First-principles data

Eu2H3Cl (space group P-3m1), +1.6% equibiaxial strain in (0001) / DFT-PBEsol / volume: 15 Å³ per atom
K2CAs2 (space group C2/m) / DFT-r2SCAN / volume: 31 Å³ per atom
MgPb3Se2Te2 (space group Cmmm) / revTPSS / energy of formation: -0.6 eV per atom
BaLaAgSe3 (space group P2_1/m) / vdW-DF2 / onset of strong absorption (10 per μm): 2.511 eV / reflectance at 589 nm: 27.16 % / refractive index at 589 nm: 3.161 / extinction coefficient at 589 nm: 0.210 / refractive index at 193 nm: 1.663 / extinction coefficient at 193 nm: 2.013